When a (001) slab of cuprostibite (dicopper antimonide) (6.2 Å thin film) is calculated with PBEsol (remark: doubtful: it includes the strain energy of another functional's geometry), the surface energy is 0.81 J/m2.
We ran PBE on a (110) slab of hawleyite (cadmium monosulfide) (18.8 Å thin film) and found that its surface energy is 0.36 J/m2.
When a chalcopyrite copper indium disulfide(110) slab (I4̄2d, tetragonal) (9.9 Å thin film) is calculated with MACE-MPA-0 (machine-learned potential), the surface energy is 0.42 J/m2.
We ran MACE-MPA-0 (machine-learned potential) on a CoPd(112̄0) slab (R3̄m, rhombohedral) (5.3 Å thin film) and found that its surface energy is 1.67 J/m2.
When the (11-20) surface of InGaN2 (R3m) (6.8 Å film) is calculated with PBE, the surface energy is 1.23 J/m2.
We ran PBE on the (10-10) surface of wurtzite AlN (P63mc) (8.1 Å film) and found that its surface energy is 2.31 J/m2.
When an ordered Mg₀.₅Zn₀.₅O(112̄0) slab (P3m1, trigonal) (4.9 Å thin film) is calculated with rigid-ion Morse (force field), the surface energy is 1.27 J/m2.
We ran RPBE+U on a 9R-zinc monosulfide(112̄0) slab (3.8 Å thin film) (remark: doubtful: it includes the strain energy of another functional's geometry) and found that its surface energy is 0.21 J/m2.
When a (112̄0) slab of LaYO₃ (lanthanum yttriate) (P3m1, trigonal) (5.7 Å thin film) is calculated with rev-vdW-DF2, the surface energy is 1.41 J/m2.
We ran MACE-MPA-0 (machine-learned potential) on an IrPtSi₂(010) slab (P2₁/m, monoclinic) (5.3 Å thin film) and found that its surface energy is 1.78 J/m2.
When an Ag₂Cd(001) slab (Immm, orthorhombic) (9.0 Å thin film) is calculated with vdW-DF-cx (remark: doubtful: it includes the strain energy of another functional's geometry), the surface energy is 1.23 J/m2.
When a Ga₆P₃Sb₂As(100) slab (C2, monoclinic) (18.4 Å thin film) is calculated with PBE+D3(BJ) (remark: doubtful: it includes the strain energy of another functional's geometry), the surface energy is 0.77 J/m2.
We ran r2SCAN on the (10-10) surface of wurtzite GaN (P63mc) (13.8 Å film) (remark: doubtful: it includes the strain energy of another functional's geometry) and found that its surface energy is 1.86 J/m2.
When the (0001) surface of beta-Sn3N4 (P63/m) (8.6 Å film) is calculated with r2SCAN (remark: doubtful: it includes the strain energy of another functional's geometry), the surface energy is 1.86 J/m2.
When the (001) surface of MgO (Fm-3m) is measured, the surface energy is 1.2 J/m² (rock-salt, (001) face). We ran vdW-DF-cx on a B1 magnesium monoxide(001) slab (10.5 Å thin film) and found that its surface energy is 1.28 J/m2.
When an YAl₃N₄(100) slab (C2/m, monoclinic) (4.9 Å thin film) is calculated with PBE, the surface energy is 2.17 J/m2.
We ran PET-OMAD-S (machine-learned potential) on a D019 Ti₃Ga(0001) slab (P6₃/mmc, hexagonal) (16.1 Å thin film) and found that its surface energy is 1.88 J/m2.
When an In₂AlPSb₂(010) slab (Imm2, orthorhombic) (8.8 Å thin film) is calculated with PBE (remark: doubtful: it includes the strain energy of another functional's geometry), the surface energy is 0.44 J/m2.
We ran PBEsol+D3 on a Na₂MgCl₄(100) slab (Pbam, orthorhombic) (17.2 Å thin film) (remark: doubtful: it includes the strain energy of another functional's geometry) and found that its surface energy is 0.57 J/m2.
When a Hf₂Ni₃Si₄(110) slab (Cmce, orthorhombic) (9.6 Å thin film) is calculated with PET-OMat-S (machine-learned potential), the surface energy is 1.85 J/m2.
We ran revTPSS on a ZrBeSi(112̄0) slab (P6₃/mmc, hexagonal) (7.4 Å thin film) (remark: doubtful: it includes the strain energy of another functional's geometry) and found that its surface energy is 2.54 J/m2.
We ran PBEsol on a PbCdTe₂(112̄0) slab (R3̄m, rhombohedral) (6.6 Å thin film) and found that its surface energy is 0.44 J/m2.
We ran MACE-MPA-0 (machine-learned potential) on a (010) slab of Nb₂O₅ (diniobium pentoxide) (Pmmn, orthorhombic) (12.9 Å thin film) and found that its surface energy is 0.69 J/m2.
When a (110) slab of Rb₂NiF₆ (rubidium hexafluoronickelate(IV)) (Fm3̄m, cubic) (5.9 Å thin film) is calculated with PBEsol, the surface energy is 0.18 J/m2.
When the (10-10) surface of NiCu2Al3 (P-3m1) (3.6 Å film) is calculated with revPBE (remark: doubtful: it includes the strain energy of another functional's geometry), the surface energy is 1.31 J/m2.
When a NbRu₃Al₂(101̄0) slab (P3̄m1, trigonal) (15.0 Å thin film) is calculated with PET-MAD-S 1.6 (machine-learned potential), the surface energy is 2.93 J/m2.
We ran PBE on a Cd₃SSe₂(110) slab (Cmc2₁, orthorhombic) (12.7 Å thin film) and found that its surface energy is 0.25 J/m2.
When a TiTaC(112̄0) slab (P3m1, trigonal) (10.7 Å thin film) is calculated with PET-OMat-S (machine-learned potential), the surface energy is 2.84 J/m2.
When a (100) slab of MgSiO₃ (magnesium metasilicate) (C2/m, monoclinic) (15.6 Å thin film) is calculated with PBE, the surface energy is 0.92 J/m2.
We ran PET-OMat-S (machine-learned potential) on a CoNiGeSi(001) slab (P2₁/m, monoclinic) (5.9 Å thin film) and found that its surface energy is 1.39 J/m2.
We ran r2SCAN on a (100) slab of AlPS₄ (aluminium thiophosphate) (I4̄, tetragonal) (8.3 Å thin film) (remark: doubtful: it includes the strain energy of another functional's geometry) and found that its surface energy is 0.40 J/m2.
When the (001) surface of SnF2 (P41212) (8.5 Å film) is calculated with PBE, the surface energy is 0.04 J/m2.